DFT results

| compound | space group | system | functional | remark | result |
|---|---|---|---|---|---|
| CdSe | Fm-3m, No. 225 | uniaxial strain ∥ [001]: +1.5%, transverse dimensions constant | MACE-MPA-0 (machine-learned potential) | - | strain energy 1.448 meV/atom; longitudinal stress in uniaxial tension (+) or compression (−) 1.252 GPa |
| La3RhTe2 | I4/mmm | - | AM05 | doubtful: it includes the strain energy of another functional's geometry | formation enthalpy -1.2 eV per atom |
| Al4GaAs5 | I-4 | - | r²SCAN | - | ρ 4.014 g/cm^3; avg. NN distance rNN 2.456 Å; a-axis lattice constant 8.973 Å; unit-cell edge length c 5.675 Å; average Al-site bond length (4 nearest neighbors) 2.457 Å |
| Mn2Co5Pt | P4mm, No. 99 | - | MS-PBEl | doubtful: it includes the strain energy of another functional's geometry | formation enthalpy -0.1 eV per atom |
| mu-Nb6Co7 | - | at 20 GPa | r²SCAN | - | volume per atom 13 Å^3/atom |
| CaPt2GaSi | P4/nmm | - | PBEsol | without LO-TO splitting | maximum zone-center phonon frequency (no LO-TO splitting) 385 cm-1 |
| Hf3VS2Se6 | P3m1, No. 156 | - | LDA | - | net magnetic moment μ 0.1 μ_B/atom |
| HfNb2AlC2 | P63/mmc, No. 194 | - | PET-OMAD-S (machine-learned potential) | - | C44 138.2 GPa; VRH Poisson's ratio 0.225; longitudinal sound speed in the polycrystalline material 6.289 km s⁻¹; transverse sound velocity vt of the polycrystalline aggregate 3.747 km s⁻¹; θD^el 516.4 K |
| monoclinic Nb12WO33 | - | under biaxial strain of +0.5% in the (100) plane | RS-DDH | - | computed minimum direct energy gap 3.863 eV |
| MoCo7 | P-6m2, No. 187 | - | HSEsol | - | average DOS within approximately ±0.2 eV of the Fermi level 0.398 states/eV per atom; electron spin polarization in an energy window around EF -3.35 %; maximum local spin moment 2.066 μB |
| SiH8 | I-4m2, No. 119 | - | HSE06+D3 | doubtful | effective mass of electrons 1.13 m0 |
| KGaPbS4 | I-4, No. 82 | - | PBEsol+D3(BJ) | - | C33 23.49 GPa; C44 7.24 GPa; VRH Poisson's ratio 0.298; longitudinal sound speed in the polycrystalline material 2.837 km s⁻¹; transverse sound velocity vt of the polycrystalline aggregate 1.523 km s⁻¹; θD^el 169.0 K |